At the r2SCAN+U level, Ca4FeAl5Si6O24(OH)2 in Pm, #6 shows an electrons per atom (filled shells, Si 3p) of 0.9, a band centre from the valence band top (filled shells, Si 3p) of -4.58 eV, an electrons per atom (filled shells, O 2p) of 5.2 and a band centre from the valence band top (filled shells, O 2p) of -2.92 eV.

At the r2SCAN+rVV10 level, InTi5Te8 in C2/m, #12 shows an electrons per atom (filled shells, In 5s) of 1.9, a band centre from the Fermi level (filled shells, In 5s) of -4.43 eV, an electrons per atom (filled shells, In 5p) of 1.0, an electrons per atom (filled shells, Ti 3d) of 2.9, a band centre from the Fermi level (filled shells, Ti 3d) of -2.12 eV and an electrons per atom (filled shells, Te 5s) of 1.8.

According to r²SCAN, Li3Pa3USe8 in R-3m, #166 has an electrons per atom (filled shells, Pa 6d) of 2.5, an electrons per atom (filled shells, Pa 5f) of 1.8, a band centre from the Fermi level (filled shells, Pa 5f) of -0.97 eV, an electrons per atom (filled shells, U 6d) of 2.2, an electrons per atom (filled shells, U 5f) of 3.1 and a band centre from the Fermi level (filled shells, U 5f) of -0.75 eV.

At the r²SCAN level, TiTaGaN in P-6m2, #187 shows an electrons per atom (filled shells, Ga 4p) of 2.2, a band centre from the Fermi level (filled shells, Ga 4p) of -3.57 eV, an electrons per atom (filled shells, N 2p) of 4.1 and a band centre from the Fermi level (filled shells, N 2p) of -6.54 eV.

According to r²SCAN, LaAg2Zn in Fm-3m, #225 has an electrons per atom (filled shells, La 5d) of 2.8, a band centre from the Fermi level (filled shells, La 5d) of -2.03 eV, an electrons per atom (filled shells, La 4f) of 0.2, a band centre from the Fermi level (filled shells, La 4f) of -2.46 eV, an electrons per atom (filled shells, Ag 4d) of 9.7 and a band centre from the Fermi level (filled shells, Ag 4d) of -5.00 eV.

According to r²SCAN, Zr2TiNi2Pd2As4 in Pm, #6 has an electrons per atom (filled shells, Pd 4d) of 9.2, a band centre from the Fermi level (filled shells, Pd 4d) of -4.05 eV, an electrons per atom (filled shells, As 4s) of 1.6, a band centre from the Fermi level (filled shells, As 4s) of -12.10 eV, an electrons per atom (filled shells, As 4p) of 3.8 and a band centre from the Fermi level (filled shells, As 4p) of -4.20 eV.

At the r²SCAN level, Ba2Ag2Al in C2/c, #15 shows an electrons per atom (filled shells, Ba 5p) of 6.0, a band centre from the Fermi level (filled shells, Ba 5p) of -14.20 eV, an electrons per atom (filled shells, Ag 4d) of 9.9, a band centre from the Fermi level (filled shells, Ag 4d) of -4.99 eV, an electrons per atom (filled shells, Al 3p) of 3.1 and a band centre from the Fermi level (filled shells, Al 3p) of -1.50 eV.

At the r2SCAN+rVV10 level, BaVSe3 in P21/m, #11 shows an electrons per atom (filled shells, Ba 5p) of 6.0, a band centre from the valence band top (filled shells, Ba 5p) of -13.13 eV, an electrons per atom (filled shells, V 3d) of 3.7, a band centre from the valence band top (filled shells, V 3d) of -1.98 eV, an electrons per atom (filled shells, Se 4p) of 4.8 and a band centre from the valence band top (filled shells, Se 4p) of -2.44 eV.

At the r²SCAN level, BaSb2Xe5F22 in Fmmm, #69 shows an electrons per atom (filled shells, Ba 5p) of 6.0, a band centre from the valence band top (filled shells, Ba 5p) of -9.52 eV, an electrons per atom (filled shells, Sb 5s) of 0.6, a band centre from the valence band top (filled shells, Sb 5s) of -7.94 eV, an electrons per atom (filled shells, Sb 5p) of 0.8 and a band centre from the valence band top (filled shells, Sb 5p) of -4.82 eV.

According to r²SCAN, LaCu3Zn2 in Cmcm, #63 has an electrons per atom (filled shells, Zn 3d) of 10 and a band centre from the Fermi level (filled shells, Zn 3d) of -7.50 eV.

At the r²SCAN level, SrAu2Zn2In in P-3m1, #164 shows an electrons per atom (filled shells, Au 5d) of 9.7, a band centre from the Fermi level (filled shells, Au 5d) of -4.93 eV, an electrons per atom (filled shells, Zn 3d) of 10, a band centre from the Fermi level (filled shells, Zn 3d) of -7.63 eV, an electrons per atom (filled shells, In 5s) of 1.6 and a band centre from the Fermi level (filled shells, In 5s) of -5.68 eV.

According to r²SCAN, Sr2Pt3GaSn4 in P-4m2, #115 has an electrons per atom (filled shells, Sn 5s) of 1.4, a band centre from the Fermi level (filled shells, Sn 5s) of -7.76 eV, an electrons per atom (filled shells, Sn 5p) of 2.9 and a band centre from the Fermi level (filled shells, Sn 5p) of -3.26 eV.

According to r2SCAN+rVV10, C15H12Cl2N2 in P-1, #2 has an electrons per atom (filled shells, C 2p) of 2.7, a band centre from the valence band top (filled shells, C 2p) of -5.34 eV, an electrons per atom (filled shells, H 1s) of 0.7, a band centre from the valence band top (filled shells, H 1s) of -6.01 eV, an electrons per atom (filled shells, N 2p) of 3.4 and a band centre from the valence band top (filled shells, N 2p) of -4.38 eV.

According to r²SCAN, BeAlSiO4(OH) in P21/c, #14 has an electrons per atom (filled shells, O 2p) of 5.1 and a band centre from the valence band top (filled shells, O 2p) of -2.97 eV.

According to r²SCAN, Sm3Pt7Sb4 in C2/m, #12 has an electrons per atom (filled shells, Sm 5d) of 2.2, a band centre from the Fermi level (filled shells, Sm 5d) of -3.08 eV, an electrons per atom (filled shells, Pt 5d) of 9.0, a band centre from the Fermi level (filled shells, Pt 5d) of -3.52 eV, an electrons per atom (filled shells, Sb 5s) of 1.6 and a band centre from the Fermi level (filled shells, Sb 5s) of -10.23 eV.

At the r²SCAN level, Sr2GeS8O28 in P21/c shows an electrons per atom (filled shells, Ge 4s) of 0.6, a band centre from the valence band top (filled shells, Ge 4s) of -11.02 eV, an electrons per atom (filled shells, Ge 4p) of 1.1, a band centre from the valence band top (filled shells, Ge 4p) of -8.15 eV, an electrons per atom (filled shells, S 3p) of 1.3 and a band centre from the valence band top (filled shells, S 3p) of -6.70 eV.

According to r2SCAN+rVV10, K2YP2S7 in C2 has an electrons per atom (filled shells, K 3p) of 6.0, a band centre from the valence band top (filled shells, K 3p) of -13.07 eV, an electrons per atom (filled shells, Y 4d) of 1.7, an electrons per atom (filled shells, P 3p) of 2.9, an electrons per atom (filled shells, S 3p) of 4.7 and a band centre from the valence band top (filled shells, S 3p) of -2.21 eV.

According to r2SCAN+rVV10, TlEuS2 in R-3m, #166 has an electrons per atom (filled shells, Tl 6s) of 1.8, a band centre from the Fermi level (filled shells, Tl 6s) of -3.88 eV, an electrons per atom (filled shells, Tl 6p) of 0.9, an electrons per atom (filled shells, Eu 5d) of 1.7, an electrons per atom (filled shells, Eu 4f) of 6.5 and a band centre from the Fermi level (filled shells, Eu 4f) of -0.80 eV.

At the r²SCAN level, YScZr2N4 in Imma shows an electrons per atom (filled shells, N 2p) of 4.2 and a band centre from the Fermi level (filled shells, N 2p) of -4.54 eV.

According to r²SCAN, Pb4LuSb3O13 in R3m has an electrons per atom (filled shells, Pb 6s) of 1.8, a band centre from the valence band top (filled shells, Pb 6s) of -5.48 eV, an electrons per atom (filled shells, Pb 6p) of 1.0, a band centre from the valence band top (filled shells, Pb 6p) of -2.95 eV, an electrons per atom (filled shells, Lu 5d) of 1.2 and a band centre from the valence band top (filled shells, Lu 5d) of -3.10 eV.

At the r²SCAN level, LaScCu2 in R-3m, #166 shows an electrons per atom (filled shells, La 5d) of 2.5, a band centre from the Fermi level (filled shells, La 5d) of -1.85 eV, an electrons per atom (filled shells, La 4f) of 0.1, a band centre from the Fermi level (filled shells, La 4f) of -1.63 eV, an electrons per atom (filled shells, Sc 3d) of 1.8 and a band centre from the Fermi level (filled shells, Sc 3d) of -1.65 eV.

At the r²SCAN level, La2FeSi2 in C2/m, #12 shows an electrons per atom (filled shells, La 5d) of 2.3, a band centre from the Fermi level (filled shells, La 5d) of -2.14 eV, an electrons per atom (filled shells, La 4f) of 0.2, a band centre from the Fermi level (filled shells, La 4f) of -1.59 eV, an electrons per atom (filled shells, Fe 3d) of 6.7 and a band centre from the Fermi level (filled shells, Fe 3d) of -2.72 eV.

At the r²SCAN level, Fe4Co2SnSi in P-4m2 shows an electrons per atom (filled shells, Sn 5p) of 3.3, a band centre from the Fermi level (filled shells, Sn 5p) of -4.49 eV, an electrons per atom (filled shells, Si 3p) of 3.2 and a band centre from the Fermi level (filled shells, Si 3p) of -4.61 eV.

At the r²SCAN level, SrPdScSe3 in Cmcm shows an electrons per atom (filled shells, Pd 4d) of 9.2, a band centre from the Fermi level (filled shells, Pd 4d) of -2.59 eV, an electrons per atom (filled shells, Sc 3d) of 1.7, an electrons per atom (filled shells, Se 4p) of 4.9 and a band centre from the Fermi level (filled shells, Se 4p) of -2.96 eV.

At the r²SCAN level, Ta5Ge3B in P63/mcm, #193 shows an electrons per atom (filled shells, B 2p) of 2.5 and a band centre from the Fermi level (filled shells, B 2p) of -4.05 eV.

According to r2SCAN+rVV10, C6H4I2N2O2 in P21/c, #14 has an electrons per atom (filled shells, C 2p) of 2.6, a band centre from the valence band top (filled shells, C 2p) of -5.18 eV, an electrons per atom (filled shells, H 1s) of 0.6, a band centre from the valence band top (filled shells, H 1s) of -6.73 eV, an electrons per atom (filled shells, O 2p) of 4.3 and a band centre from the valence band top (filled shells, O 2p) of -4.91 eV.

According to r²SCAN, HoIrGe in Pnma, #62 has an electrons per atom (filled shells, Ho 5d) of 2.2, a band centre from the Fermi level (filled shells, Ho 5d) of -2.83 eV, an electrons per atom (filled shells, Ir 5d) of 8.0, a band centre from the Fermi level (filled shells, Ir 5d) of -2.94 eV, an electrons per atom (filled shells, Ge 4s) of 1.3 and a band centre from the Fermi level (filled shells, Ge 4s) of -9.51 eV.

At the r²SCAN level, ZnGa12Al7 in R-3, #148 shows an electrons per atom (filled shells, Al 3p) of 2.0 and a band centre from the Fermi level (filled shells, Al 3p) of -4.74 eV.

At the r²SCAN level, V4NiGeC2 in P-6m2, #187 shows an electrons per atom (filled shells, Ge 4p) of 2.8, a band centre from the Fermi level (filled shells, Ge 4p) of -4.26 eV, an electrons per atom (filled shells, C 2p) of 3.3 and a band centre from the Fermi level (filled shells, C 2p) of -4.75 eV.

According to r²SCAN, Ni5Pt2Ga2 in C2/m, #12 has an electrons per atom (filled shells, Ga 4p) of 2.5 and a band centre from the Fermi level (filled shells, Ga 4p) of -4.52 eV.

At the r²SCAN level, EuPt2H6 in P4/mmm, #123 shows an electrons per atom (filled shells, Eu 5d) of 1.6, a band centre from the Fermi level (filled shells, Eu 5d) of -4.99 eV, an electrons per atom (filled shells, Eu 4f) of 6.8, a band centre from the Fermi level (filled shells, Eu 4f) of -0.24 eV, an electrons per atom (filled shells, Pt 5d) of 8.9 and a band centre from the Fermi level (filled shells, Pt 5d) of -3.88 eV.

According to r2SCAN+rVV10, SbAs2 in C2/m, #12 has an electrons per atom (filled shells, As 4p) of 3.2 and a band centre from the Fermi level (filled shells, As 4p) of -4.04 eV.